## YMgPdGa (space group F-43m)
r2SCAN results
volume: 19.5 Å³/atom

## C8H2Ag5N5O9 (space group P-1)
r2SCAN+rVV10 results
volume: 11.9 Å³/atom

## CsSc2F7 (space group Cmmm)
r2SCAN results
volume: 14.9 Å³/atom

## InAlBi2 (space group I-42d)
r2SCAN+rVV10 results
volume: 34.7 Å³/atom

## Pb2BiUO8 (space group Cmmm)
r2SCAN results
volume: 15.5 Å³/atom

## BaSrCdSbP (space group Cmc21)
r2SCAN+rVV10 results
volume: 31.7 Å³/atom

## Mg8AgZn2 (space group Immm)
r2SCAN results
volume: 19.9 Å³/atom

## Y2BiH3 (space group C2/m)
r2SCAN results
volume: 16.1 Å³/atom

## YNiRuP2 (space group I-4m2)
r2SCAN results
volume: 14.8 Å³/atom

## Cs2LiLaAt6 (space group Fm-3m)
r2SCAN+rVV10 results
volume: 47.8 Å³/atom

## Ce7Ni3 (space group P63mc)
r2SCAN results
volume: 24.7 Å³/atom

## NbAl5 (space group P6322)
r2SCAN results
volume: 16.0 Å³/atom

## La12Ga5Sn (space group Immm)
r2SCAN results
volume: 32.3 Å³/atom

## YRuGeSi (space group P21/m)
r2SCAN results
volume: 18.3 Å³/atom

## Cs4K3NaBr8 (space group R-3m)
r2SCAN+rVV10 results
volume: 39.3 Å³/atom

## Sr2ZnIn4Ga3 (space group P-4m2)
r2SCAN results
volume: 24.6 Å³/atom